Mn1 Sb1 Zn1 (P2<sub>1</sub>/m); r²SCAN; Mn 3d electron count per atom (filled states) 5.8; occupied Mn 3d band center relative to the Fermi level -3.12 eV; Zn 3d electron count per atom (filled states) 10; occupied Zn 3d band center relative to the Fermi level -7.84 eV; Sb 5s electron count per atom (filled states) 1.8; occupied Sb 5s band center relative to the Fermi level -9.99 eV
Cu2 Ga2 Ni3 (C2/m); r²SCAN; Ni 3d electron count per atom (filled states) 8.9; occupied Ni 3d band center relative to the Fermi level -1.80 eV; Cu 3d electron count per atom (filled states) 9.7; occupied Cu 3d band center relative to the Fermi level -3.32 eV; Ga 4s electron count per atom (filled states) 1.3; occupied Ga 4s band center relative to the Fermi level -7.45 eV
Cs3 F8 Te1 (I-42m); r²SCAN; F 2p electron count per atom (filled states) 5.6; band center ε_2p − E<sub>VBM</sub> of occupied F states -3.79 eV
Ni7AlSb2As2 (I4/mmm); r²SCAN; Sb 5p electron count per atom (filled states) 3.3; occupied Sb 5p band center relative to the Fermi level -3.77 eV; As 4s electron count per atom (filled states) 1.7; occupied As 4s band center relative to the Fermi level -11.45 eV; As 4p electron count per atom (filled states) 3.7; occupied As 4p band center relative to the Fermi level -3.75 eV
Ga5 In4 Sn2 (P2/m); r²SCAN; In 5s electron count per atom (filled states) 1.2; occupied In 5s band center relative to the Fermi level -4.66 eV; In 5p electron count per atom (filled states) 1.6; occupied In 5p band center relative to the Fermi level -3.84 eV; Ga 4s electron count per atom (filled states) 1.2; occupied Ga 4s band center relative to the Fermi level -5.77 eV
La2 Ni1 Rh2 Sc1 Sn3 (Amm2); r²SCAN; La 5d electron count per atom (filled states) 2.3; occupied La 5d band center relative to the Fermi level -2.40 eV; La 4f electron count per atom (filled states) 0.2; occupied La 4f band center relative to the Fermi level -1.63 eV; Sc 3d electron count per atom (filled states) 1.7; occupied Sc 3d band center relative to the Fermi level -1.93 eV
Ag1 Cu1 Ga4 (P4/mmm); r²SCAN; Ga 4p electron count per atom (filled states) 2.1; occupied Ga 4p band center relative to the Fermi level -3.68 eV
Mg1 Mn1 O6 Te1 (P-31c); r2SCAN+U; Mn 3d electron count per atom (filled states) 4.8; band center ε_3d − E<sub>VBM</sub> of occupied Mn states -3.77 eV; Te 5s electron count per atom (filled states) 0.7; band center ε_5s − E<sub>VBM</sub> of occupied Te states -9.35 eV; Te 5p electron count per atom (filled states) 1.2; band center ε_5p − E<sub>VBM</sub> of occupied Te states -5.44 eV
Ag2 Br8 K1 Sb1 (P-1); r2SCAN+rVV10; Sb 5p electron count per atom (filled states) 2.3; Br 4p electron count per atom (filled states) 5.4; occupied Br 4p band center relative to the Fermi level -2.46 eV
C<sub>7</sub>H<sub>7</sub>ClCuNO (P2<sub>1</sub>/c); r2SCAN+rVV10; C 2p electron count per atom (filled states) 2.5; band center ε_2p − E<sub>VBM</sub> of occupied C states -6.40 eV; O 2p electron count per atom (filled states) 4.6; band center ε_2p − E<sub>VBM</sub> of occupied O states -5.08 eV; Cl 3p electron count per atom (filled states) 5.6; band center ε_3p − E<sub>VBM</sub> of occupied Cl states -4.31 eV
Co3S4 (C2/m); r²SCAN; Co 3d electron count per atom (filled states) 7.8; occupied Co 3d band center relative to the Fermi level -2.01 eV; S 3p electron count per atom (filled states) 4.4; occupied S 3p band center relative to the Fermi level -4.81 eV
Ca6 Cl1 N1 Pb2 (Fm-3m); r2SCAN+rVV10; Pb 6s electron count per atom (filled states) 1.8; band center ε_6s − E<sub>VBM</sub> of occupied Pb states -8.33 eV; Pb 6p electron count per atom (filled states) 4.4; band center ε_6p − E<sub>VBM</sub> of occupied Pb states -1.55 eV; N 2p electron count per atom (filled states) 4.9; band center ε_2p − E<sub>VBM</sub> of occupied N states -3.37 eV
Pd6 Pt6 Sr1 (Immm); r²SCAN; Pd 4d electron count per atom (filled states) 9.3; occupied Pd 4d band center relative to the Fermi level -2.35 eV; Pt 5d electron count per atom (filled states) 9.0; occupied Pt 5d band center relative to the Fermi level -3.26 eV
La2 Mn1 Si2 (C2/m); r²SCAN; La 5d electron count per atom (filled states) 2.2; occupied La 5d band center relative to the Fermi level -1.99 eV; La 4f electron count per atom (filled states) 0.2; occupied La 4f band center relative to the Fermi level -1.48 eV; Mn 3d electron count per atom (filled states) 5.5; occupied Mn 3d band center relative to the Fermi level -3.13 eV
As8 Ca4 Ce1 Th3 (R-3m); r2SCAN+rVV10; As 4s electron count per atom (filled states) 1.6; band center ε_4s − E<sub>VBM</sub> of occupied As states -9.45 eV; As 4p electron count per atom (filled states) 4.1; band center ε_4p − E<sub>VBM</sub> of occupied As states -1.42 eV
Mg2NiWO6 (P21/c); r2SCAN+U; Ni 3d electron count per atom (filled states) 8.2; band center ε_3d − E<sub>VBM</sub> of occupied Ni states -2.46 eV; W 5d electron count per atom (filled states) 3.0; band center ε_5d − E<sub>VBM</sub> of occupied W states -4.78 eV; O 2p electron count per atom (filled states) 5.1; band center ε_2p − E<sub>VBM</sub> of occupied O states -2.84 eV
C<sub>10</sub>H<sub>8</sub>Cl<sub>4</sub>O<sub>6</sub>Pb (C2/c); r2SCAN+rVV10; Pb 6s electron count per atom (filled states) 1.9; band center ε_6s − E<sub>VBM</sub> of occupied Pb states -4.96 eV; Pb 6p electron count per atom (filled states) 0.9; band center ε_6p − E<sub>VBM</sub> of occupied Pb states -3.46 eV; H 1s electron count per atom (filled states) 0.7; band center ε_1s − E<sub>VBM</sub> of occupied H states -5.89 eV
Cd1 K2 O4 Zr1 (P2/m); r²SCAN; K 3p electron count per atom (filled states) 5.9; band center ε_3p − E<sub>VBM</sub> of occupied K states -12.92 eV; Cd 4d electron count per atom (filled states) 9.9; band center ε_4d − E<sub>VBM</sub> of occupied Cd states -6.68 eV; Zr 4d electron count per atom (filled states) 1.8; band center ε_4d − E<sub>VBM</sub> of occupied Zr states -3.19 eV
Al1 B1 F2 O3 Ra1 (P-62c); r²SCAN; F 2p electron count per atom (filled states) 5.7; band center ε_2p − E<sub>VBM</sub> of occupied F states -2.74 eV
Hg1 K2 Na2 P2 (R-3m); r2SCAN+rVV10; K 3p electron count per atom (filled states) 6.0; band center ε_3p − E<sub>VBM</sub> of occupied K states -14.23 eV; Hg 5d electron count per atom (filled states) 9.9; band center ε_5d − E<sub>VBM</sub> of occupied Hg states -7.09 eV; P 3p electron count per atom (filled states) 4.6; band center ε_3p − E<sub>VBM</sub> of occupied P states -1.08 eV
K2 Pm2 S6 Zr1 (C2/m); r2SCAN+rVV10; K 3p electron count per atom (filled states) 6.0; band center ε_3p − E<sub>VBM</sub> of occupied K states -12.76 eV; Pm 5d electron count per atom (filled states) 1.8; Zr 4d electron count per atom (filled states) 2.5; S 3p electron count per atom (filled states) 4.8; band center ε_3p − E<sub>VBM</sub> of occupied S states -1.54 eV
Pb3As2Se6 (P-3); r2SCAN+rVV10; Pb 6s electron count per atom (filled states) 2.0; band center ε_6s − E<sub>VBM</sub> of occupied Pb states -7.92 eV; Pb 6p electron count per atom (filled states) 1.6; As 4s electron count per atom (filled states) 1.8; band center ε_4s − E<sub>VBM</sub> of occupied As states -11.59 eV; As 4p electron count per atom (filled states) 2.9
Ag6 Ga1 Zn2 (C2/c); r²SCAN; Ag 4d electron count per atom (filled states) 9.8; occupied Ag 4d band center relative to the Fermi level -5.20 eV; Zn 3d electron count per atom (filled states) 10; occupied Zn 3d band center relative to the Fermi level -7.78 eV; Ga 4s electron count per atom (filled states) 1.5; occupied Ga 4s band center relative to the Fermi level -6.31 eV
CmZrO4 (R-3m); r²SCAN; O 2p electron count per atom (filled states) 4.8; band center ε_2p − E<sub>VBM</sub> of occupied O states -2.61 eV
C<sub>7</sub>H<sub>4</sub>NO<sub>4</sub>Rh (P2<sub>1</sub>/c); r2SCAN+rVV10; N 2p electron count per atom (filled states) 2.3; band center ε_2p − E<sub>VBM</sub> of occupied N states -6.93 eV; H 1s electron count per atom (filled states) 0.6; band center ε_1s − E<sub>VBM</sub> of occupied H states -6.82 eV; Rh 4d electron count per atom (filled states) 7.8; band center ε_4d − E<sub>VBM</sub> of occupied Rh states -3.15 eV
Co1 P1 Te1 Zr2 (P6<sub>3</sub>/mmc); r²SCAN; Zr 4d electron count per atom (filled states) 3.2; occupied Zr 4d band center relative to the Fermi level -2.71 eV; Co 3d electron count per atom (filled states) 7.9; occupied Co 3d band center relative to the Fermi level -2.14 eV; P 3p electron count per atom (filled states) 3.7; occupied P 3p band center relative to the Fermi level -4.98 eV
Ca7 Mg6 Si14 (P6/mmm); r²SCAN; Si 3p electron count per atom (filled states) 3.7; occupied Si 3p band center relative to the Fermi level -2.82 eV
C<sub>8</sub>H<sub>24</sub>FeGe<sub>4</sub>N<sub>2</sub>S<sub>10</sub> (I-4); r2SCAN+rVV10; S 3p electron count per atom (filled states) 4.6; band center ε_3p − E<sub>VBM</sub> of occupied S states -3.33 eV
Al3 Cu1 Rh2 Zr3 (P-62m); r²SCAN; Zr 4d electron count per atom (filled states) 3.0; occupied Zr 4d band center relative to the Fermi level -2.53 eV; Rh 4d electron count per atom (filled states) 8.3; occupied Rh 4d band center relative to the Fermi level -3.07 eV; Cu 3d electron count per atom (filled states) 9.7; occupied Cu 3d band center relative to the Fermi level -4.06 eV
Ag1 Te3 Tl1 Zr1 (P2<sub>1</sub>/m); r2SCAN+rVV10; Tl 6s electron count per atom (filled states) 1.9; band center ε_6s − E<sub>VBM</sub> of occupied Tl states -5.26 eV; Tl 6p electron count per atom (filled states) 1.1; Ag 4d electron count per atom (filled states) 9.8; band center ε_4d − E<sub>VBM</sub> of occupied Ag states -4.78 eV; Zr 4d electron count per atom (filled states) 2.8
Ga1 Ge1 Pd14 (Amm2); r²SCAN; Pd 4d electron count per atom (filled states) 9.3; occupied Pd 4d band center relative to the Fermi level -2.57 eV; Ga 4s electron count per atom (filled states) 1.1; occupied Ga 4s band center relative to the Fermi level -7.07 eV; Ga 4p electron count per atom (filled states) 2.0; occupied Ga 4p band center relative to the Fermi level -4.12 eV
In4S3 (Pnnm); r2SCAN+rVV10; In 5s electron count per atom (filled states) 1.2; band center ε_5s − E<sub>VBM</sub> of occupied In states -4.61 eV; In 5p electron count per atom (filled states) 1.5; S 3p electron count per atom (filled states) 4.6; band center ε_3p − E<sub>VBM</sub> of occupied S states -3.14 eV